Calculated properties

* OH-terminated α-cristobalite SiO₂(101) bearing 4.9 single Si–OH groups per square nanometer, intact adsorbed pyridine, coverage 0.61 per nm²: r2SCAN on r2SCAN+rVV10 geometries adsorption-induced vacuum level shift ΔE_vac (relative to the surface without adsorbate) -0.41 eV
* clean Si(100)-p(2×2) with buckled dimers, intact adsorbed Pt(MeCp)Me3, coverage 0.85 per nm²: r2SCAN on r2SCAN+rVV10 geometries (remark: partly dissociated, with a bond stretched by over 18%; at best metastable, as a reacted form is lower) adsorption-induced vacuum level shift ΔE_vac (relative to the surface without adsorbate) -0.72 eV
* clean m-HfO₂(001), reacted EtOH (split into C2H5O (on Hf) and H (on O)), coverage 0.95 per nm²: r2SCAN on r2SCAN+rVV10 geometries (remark: the surface is metastable, as it has a lower form; other products may be lower) adsorption-induced vacuum level shift ΔE_vac (relative to the surface without adsorbate) -0.30 eV
* (0001)-oriented α-Al₂O₃ with its surface hydroxylated to 15.3 bridging OH per nm², adsorbed product of the step O-H* + O-ZrCl3* → (O)2ZrCl2* + HCl (earlier: ZrCl4 binds at O-H and loses Cl as HCl), coverage 0.73 per nm²: r2SCAN on r2SCAN+rVV10 geometries (remark: the product may have lower forms) adsorption-induced vacuum level shift ΔE_vac (relative to the surface without adsorbate) 1.40 eV